| crystal | space group | functional | computed least direct gap by G0W0 with spin-orbit coupling [eV] | computed excess of the least direct gap over the band gap by G0W0 with spin-orbit coupling [eV] |
|---|---|---|---|---|
| monoclinic TlCsSiSe3 | C2/m, No. 12 | G0W0@r2SCAN (with r2SCAN's spin-orbit coupling added) | 3.71 | 0.30 |
| rhombohedral Lu2GeI2 | R-3m, No. 166 | G0W0@r2SCAN (with r2SCAN's spin-orbit coupling added) | 1.32 | 0.55 |
| monoclinic SbTeI | C2/m, No. 12 | G0W0@r2SCAN (with r2SCAN's spin-orbit coupling added) | 1.61 | 0.32 |
| LiSrBi | Pnma | G0W0@r2SCAN (with r2SCAN's spin-orbit coupling added) | 0.97 | 0.00 |
| cristobalite-like BPO4 | - | G0W0@r2SCAN | 11.40 | 0.17 |
| tetragonal Ga4GeSb2Te | I-42m, No. 121 | G0W0@r2SCAN (with r2SCAN's spin-orbit coupling added) | 0.61 | 0.00 |
| tetragonal ZnCdSe2 | P-4m2, No. 115 | G0W0@r2SCAN (with r2SCAN's spin-orbit coupling added) | 1.95 | 0.00 |
| orthorhombic Ga2PbO4 | Ama2, No. 40 | G0W0@r2SCAN (with r2SCAN's spin-orbit coupling added) | 5.36 | 0.00 |
| LaHS | P63/mmc | G0W0@r2SCAN (with r2SCAN's spin-orbit coupling added) | 3.74 | 0.00 |
| chalcopyrite SnZnP2 | - | G0W0@r2SCAN (with r2SCAN's spin-orbit coupling added) | 1.64 | 0.00 |
| hexagonal Mg2Ge3O8 | P6_3mc, No. 186 | G0W0@r2SCAN (with r2SCAN's spin-orbit coupling added) | 5.81 | 0.04 |
| ScLiSi2O6 pyroxene | C2/c, No. 15 | G0W0@r2SCAN | 8.96 | 0.08 |
| Hf3MoN6 | Cmc21 | G0W0@r2SCAN (with r2SCAN's spin-orbit coupling added) | 2.75 | 0.28 |
| AlSb | F-43m | G0W0@r2SCAN (with r2SCAN's spin-orbit coupling added) | 2.24 | 0.42 |
| hexagonal LiCl | P6_3mc, No. 186 | G0W0@r2SCAN | 9.42 | 0.00 |
| monoclinic Ga2Ge2O7 | C2/c, No. 15 | G0W0@r2SCAN (with r2SCAN's spin-orbit coupling added) | 5.73 | 0.00 |
| orthorhombic Li2SiO3 | Cmc2_1, No. 36 | G0W0@r2SCAN | 9.33 | 0.35 |
| orthorhombic BiCaLi | Pnma, No. 62 | G0W0@r2SCAN (with r2SCAN's spin-orbit coupling added) | 1.04 | 0.02 |
| orthorhombic CdMg3Se4 | Pmn2_1, No. 31 | G0W0@r2SCAN (with r2SCAN's spin-orbit coupling added) | 3.76 | 0.00 |
| orthorhombic PdRb2Te2 | Immm, No. 71 | G0W0@r2SCAN (with r2SCAN's spin-orbit coupling added) | 2.18 | 0.65 |
| GeSi7 | P-43m | G0W0@r2SCAN (with r2SCAN's spin-orbit coupling added) | 1.09 | 0.00 |
| RbTlHfSe3 | P21/m | G0W0@r2SCAN (with r2SCAN's spin-orbit coupling added) | 2.07 | 0.00 |
| tetragonal Ga2GeSe | P-4m2, No. 115 | G0W0@r2SCAN (with r2SCAN's spin-orbit coupling added) | 0.89 | 0.00 |
| trigonal Ta4Ba5O15 | P-3m1, No. 164 | G0W0@r2SCAN (with r2SCAN's spin-orbit coupling added) | 5.08 | 0.02 |